Calculated properties

Ti on AlAs(110) was studied in r2SCAN with HSE06 band edges (remark: this method failed a lab check: a barrier's change between two contacts on one III–V crystal; this method failed a lab check: a barrier's change between two nitrides or other such compounds on Si or Ge), where its φBn equals 0.66 eV and its φBp equals 1.34 eV.
Ni3Al on AlN(000-1) was studied in r2SCAN with HSE06 band edges (remark: this method failed its lab check), where its φBn equals 3.18 eV and its φBp equals 2.43 eV.
a Nb(100)/BiGaO₃(001) Schottky contact was studied in r2SCAN+rVV10 with HSE06 band edges (remark: this method failed a lab check: a barrier's change between two metals on one substrate), where its φBn equals 0.45 eV and its φBp equals 2.49 eV.
Ti3SiC2 on SiGe(110) was studied in r2SCAN with HSE06 band edges (remark: this method failed its lab check), where its φBn equals 0.61 eV and its φBp equals 0.42 eV.
a GdSi contact to InAlP₂(001) was studied in r2SCAN with HSE06 band edges (remark: this method failed a lab check: a barrier's change between two contacts on one III–V crystal; this method failed a lab check: a barrier's change between two nitrides or other such compounds on Si or Ge; 4f levels left out), where its φBn equals 1.08 eV and its φBp equals 1.15 eV.
a Ru₂Si contact to Ge(110) was studied in r2SCAN with HSE06 band edges, where its φBn equals 0.45 eV and its φBp equals 0.20 eV.
Within r2SCAN+rVV10 with HSE06 band edges, the α-In₂Se₃ monolayer (octahedral In down)/Cu(100) interface (remark: the sheet didn't stay whole; this method failed a lab check: a barrier's change between two contacts, against spectra) is found to have a φBn of -0.456 eV and a φBp of 1.994 eV.
a TaTe₂(201̄)/RbErS₂(101̄4) Schottky contact was studied in r2SCAN+rVV10 with HSE06 band edges (remark: this method failed a lab check: a barrier's change between two metals on one substrate; 4f levels left out), where its φBn equals 2.43 eV and its φBp equals 0.74 eV.
Within r2SCAN with HSE06 band edges, Y2Au on AlGaAs2(001) (remark: this method failed its lab check) is found to have a φBn of 0.43 eV and a φBp of 1.31 eV.
Within r2SCAN with HSE06 band edges, a Ti₂Ga₃ contact to β-Ga₂O₃(100) (remark: this method failed its lab check) is found to have a φBn of 0.18 eV and a φBp of 4.00 eV.
a ZrCo contact to 4H-SiC(0001) was studied in r2SCAN with HSE06 band edges (remark: this method failed its lab check), where its φBn equals 1.25 eV and its φBp equals 1.88 eV.
Within r2SCAN with HSE06 band edges, Y3Si5 on Si(001), with segregated Pt (remark: this method failed its lab check) is found to have a φBn of 0.41 eV and a φBp of 0.71 eV.
Within r2SCAN with HSE06 band edges, Dy on AlGaN2(000-1) (remark: this method failed its lab check; 4f levels left out) is found to have a φBn of 0.97 eV and a φBp of 3.21 eV.
Within r2SCAN+rVV10 with HSE06 band edges, a CoSi₂(111)/KI(100) Schottky contact (remark: this method failed a lab check: a barrier's change between two metals on one substrate) is found to have a φBn of 3.09 eV and a φBp of 1.62 eV.
Within r2SCAN with HSE06 band edges, a Tm contact to AlSb(001) (remark: this method failed a lab check: a barrier's change between two contacts on one III–V crystal; this method failed a lab check: a barrier's change between two nitrides or other such compounds on Si or Ge; 4f levels left out) is found to have a φBn of 0.60 eV and a φBp of 0.97 eV.
a Mo₂N(001)/CaSe(100) Schottky contact was studied in r2SCAN+rVV10 with HSE06 band edges (remark: this method failed a lab check: a barrier's change between two metals on one substrate), where its φBn equals 0.46 eV and its φBp equals 2.39 eV.